First-principles data

When Ba₂SrGe₂ (No. 148) is calculated with r2SCAN, the net magnetic moment μ is 0.00 μ_B/atom.